Calculated properties

bimolecular gas-phase abstraction step F + Al(C2H5)3 → Al(C2H4)(C2H5)2 + HF
functional: ωB97X-D3(BJ)
Hirshfeld charge on the Al in the first product: 0.48 e
F-H distance (new bond in the second product): 0.93 Å
F-H Mayer bond order (new bond in the second product): 0.97
Hirshfeld charge on the F in the second product: -0.22 e